Computed values

According to r2SCAN+rVV10, m-phase ZrO$_{2}$ (P21/c), Mg dopant at 3.12% of cation sites, O vacancies at 1.56% (charge-compensating) and 3.12% (uncompensated) of O sites (zero external stress, random alloy modelled by one Zr$_{31}$MgO$_{61}$ SQS) has an effective CN of Mg of 5.7, an average bond length of Mg of 2.112 Å, an effective CN of Zr of 6.4, an average bond length of Zr of 2.136 Å, an effective CN of O of 3.4 and an average bond length of O of 2.137 Å.

At the r2SCAN+rVV10 level, rock-salt MgO with 2 Zn for Mg in 16 formula units (one quasi-random cell, stress-free, space group Fmmm) (remark: not checked against measurements) shows an effective coordination number (ECN) of magnesium of 6, a maximum deviation of magnesium from its ideal crystallographic position of 0.00 Å and a maximum deviation of oxygen from its ideal crystallographic position of 0.03 Å.

At the r2SCAN+rVV10 level, antipolar Pbca-Hf$_{0.25}$Zr$_{0.75}$O$_{2}$ with 6.25% of the host cations replaced by magnesium and 3.12% of the oxygen sites left vacant to compensate (zero external stress, random alloy modelled by one Zr$_{23}$Hf$_{7}$Mg$_{2}$O$_{62}$ SQS) shows an effective CN of Mg of 5.6, an average bond length of Mg of 2.117 Å, an effective CN of Zr of 6.7, an average bond length of Zr of 2.143 Å, an effective CN of Hf of 6.7 and an average bond length of Hf of 2.122 Å.

According to r2SCAN+rVV10, antipolar Pbca-Hf$_{0.25}$Zr$_{0.75}$O$_{2}$ with 3.12% of the host cations replaced by magnesium and 1.56% of the oxygen sites left vacant to compensate (zero external stress, random alloy modelled by one Zr$_{24}$Hf$_{7}$MgO$_{63}$ SQS) has an effective CN of Mg of 5.9, an average bond length of Mg of 2.131 Å, an effective CN of Zr of 6.7, an average bond length of Zr of 2.144 Å, an effective CN of Hf of 6.9 and an average bond length of Hf of 2.136 Å.

At the r2SCAN+rVV10 level, tetragonal P42/nmc Hf$_{0.5}$Zr$_{0.5}$O$_{2}$ with Mg and Nb substituting 6.25% and 12.5% of the cations, respectively (zero external stress, random alloy modelled by one Hf$_{13}$Zr$_{13}$Nb$_{4}$Mg$_{2}$O$_{64}$ SQS) (remark: the tetragonal cell is distorted, and is tetragonal only on average) shows an effective CN of Mg of 5.4, an average bond length of Mg of 2.093 Å, an effective CN of O of 3.1 and an average bond length of O of 2.109 Å.

At the r2SCAN+rVV10 level, antipolar orthorhombic (Pbca) ZrO2 with Mg on 6.25% of the cation sites and compensating vacancies on 3.12% of the O sites (clamped to the polar phase's (001) plane at -2% biaxial strain, in its own lowest orientation, one quasi-random Zr30Mg2O62 cell) shows an effective CN of Mg of 5.7, an average bond length of Mg of 2.121 Å, an effective CN of Zr of 6.6, an average bond length of Zr of 2.139 Å, an effective CN of O of 3.4 and an average bond length of O of 2.138 Å.